DFT-r2SCAN gives Mn4PdS8 (No. 12) (remark: metallic, and in good metals electrons carry most of the heat) a Pugh ratio (K/G) of 2.08, a longitudinal wave velocity of 4.66 km s⁻¹, a sound velocity v_T (shear mode) of 2.52 km s⁻¹, a Debye-averaged speed of sound of 2.81 km s⁻¹, a Θ_D of 320 K and an amorphous limit of the lattice thermal conductivity of 0.79 W/m·K. DFT-r2SCAN predicts that La2Rh5Si2 (P4/mmm) (remark: metallic, and in good metals electrons carry most of the heat) has a Pugh ratio (K/G) of 2.05, a longitudinal wave velocity of 4.92 km s⁻¹, a sound velocity v_T (shear mode) of 2.68 km s⁻¹, a Debye-averaged speed of sound of 2.99 km s⁻¹, a Θ_D of 342 K and an amorphous limit of the lattice thermal conductivity of 0.84 W/m·K. DFT-r2SCAN predicts that CoNi2PtN (No. 123) (remark: metallic, and in good metals electrons carry most of the heat) has a Pugh ratio (K/G) of 2.63, a longitudinal wave velocity of 5.49 km s⁻¹, a sound velocity v_T (shear mode) of 2.76 km s⁻¹, a Debye-averaged speed of sound of 3.10 km s⁻¹, a Θ_D of 417 K and an amorphous limit of the lattice thermal conductivity of 1.3 W/m·K. DFT-r2SCAN gives SrNi4Cu8 (I4/mmm) (remark: metallic, and in good metals electrons carry most of the heat) a Pugh ratio (K/G) of 2.48, a longitudinal wave velocity of 4.91 km s⁻¹, a sound velocity v_T (shear mode) of 2.51 km s⁻¹, a Debye-averaged speed of sound of 2.81 km s⁻¹, a Θ_D of 357 K and an amorphous limit of the lattice thermal conductivity of 1.0 W/m·K. DFT-r2SCAN predicts that CaZnSi3O8 (No. 2) has a Pugh ratio (K/G) of 2.00, a longitudinal wave velocity of 6.69 km s⁻¹, a sound velocity v_T (shear mode) of 3.67 km s⁻¹, a Debye-averaged speed of sound of 4.09 km s⁻¹, a Θ_D of 518 K and an amorphous limit of the lattice thermal conductivity of 1.4 W/m·K. DFT-r2SCAN predicts that La6Ru2Ag (C2/m) (remark: metallic, and in good metals electrons carry most of the heat) has a Pugh ratio (K/G) of 2.32, a longitudinal wave velocity of 3.00 km s⁻¹, a sound velocity v_T (shear mode) of 1.57 km s⁻¹, a Debye-averaged speed of sound of 1.75 km s⁻¹, a Θ_D of 172 K and an amorphous limit of the lattice thermal conductivity of 0.37 W/m·K. DFT-r2SCAN predicts that BaMg2GaGe (No. 107) (remark: metallic, and in good metals electrons carry most of the heat) has a Pugh ratio (K/G) of 1.24, a longitudinal wave velocity of 4.67 km s⁻¹, a sound velocity v_T (shear mode) of 2.91 km s⁻¹, a Debye-averaged speed of sound of 3.21 km s⁻¹, a Θ_D of 326 K and an amorphous limit of the lattice thermal conductivity of 0.68 W/m·K. DFT-r2SCAN predicts that MgTiNiPt (No. 216) (remark: metallic, and in good metals electrons carry most of the heat) has a Pugh ratio (K/G) of 3.01, a longitudinal wave velocity of 4.91 km s⁻¹, a sound velocity v_T (shear mode) of 2.36 km s⁻¹, a Debye-averaged speed of sound of 2.65 km s⁻¹, a Θ_D of 323 K and an amorphous limit of the lattice thermal conductivity of 0.90 W/m·K. DFT-r2SCAN predicts that ordered CuTe0.5S1.5 (No. 9) has a Pugh ratio (K/G) of 2.45, a longitudinal wave velocity of 4.19 km s⁻¹, a sound velocity v_T (shear mode) of 2.16 km s⁻¹, a Debye-averaged speed of sound of 2.41 km s⁻¹, a Θ_D of 264 K and an amorphous limit of the lattice thermal conductivity of 0.64 W/m·K. DFT-r2SCAN predicts that Y3CoGa3Si2 (P-62m) (remark: metallic, and in good metals electrons carry most of the heat) has a Pugh ratio (K/G) of 1.32, a longitudinal wave velocity of 5.61 km s⁻¹, a sound velocity v_T (shear mode) of 3.44 km s⁻¹, a Debye-averaged speed of sound of 3.80 km s⁻¹, a Θ_D of 426 K and an amorphous limit of the lattice thermal conductivity of 0.99 W/m·K. DFT-r2SCAN gives Ag6GeF12 (No. 148) (remark: metallic, and in good metals electrons carry most of the heat) a Pugh ratio (K/G) of 7.51, a longitudinal wave velocity of 3.59 km s⁻¹, a sound velocity v_T (shear mode) of 1.21 km s⁻¹, a Debye-averaged speed of sound of 1.37 km s⁻¹, a Θ_D of 167 K and an amorphous limit of the lattice thermal conductivity of 0.56 W/m·K. DFT-r2SCAN predicts that ZrIrAl5 (No. 123) (remark: metallic, and in good metals electrons carry most of the heat) has a Pugh ratio (K/G) of 1.61, a longitudinal wave velocity of 6.31 km s⁻¹, a sound velocity v_T (shear mode) of 3.68 km s⁻¹, a Debye-averaged speed of sound of 4.08 km s⁻¹, a Θ_D of 473 K and an amorphous limit of the lattice thermal conductivity of 1.2 W/m·K. DFT-r2SCAN gives half-Heusler TaRhSn a Pugh ratio (K/G) of 2.37, a longitudinal wave velocity of 4.96 km s⁻¹, a sound velocity v_T (shear mode) of 2.58 km s⁻¹, a Debye-averaged speed of sound of 2.89 km s⁻¹, a Θ_D of 320 K and an amorphous limit of the lattice thermal conductivity of 0.78 W/m·K. DFT-r2SCAN predicts that TbMoO4F (No. 14) has a Pugh ratio (K/G) of 2.30, a longitudinal wave velocity of 5.05 km s⁻¹, a sound velocity v_T (shear mode) of 2.65 km s⁻¹, a Debye-averaged speed of sound of 2.97 km s⁻¹, a Θ_D of 366 K and an amorphous limit of the lattice thermal conductivity of 0.99 W/m·K. DFT-r2SCAN predicts that Sr2(Se2O5)(SeO3) (P-1) has a Pugh ratio (K/G) of 2.00, a longitudinal wave velocity of 3.58 km s⁻¹, a sound velocity v_T (shear mode) of 1.96 km s⁻¹, a Debye-averaged speed of sound of 2.18 km s⁻¹, a Θ_D of 253 K and an amorphous limit of the lattice thermal conductivity of 0.63 W/m·K. r²SCAN+rVV10 gives C7H7BrO (No. 4) a Pugh ratio (K/G) of 2.32, a longitudinal wave velocity of 3.31 km s⁻¹, a sound velocity v_T (shear mode) of 1.73 km s⁻¹, a Debye-averaged speed of sound of 1.94 km s⁻¹, a Θ_D of 264 K and an amorphous limit of the lattice thermal conductivity of 0.79 W/m·K.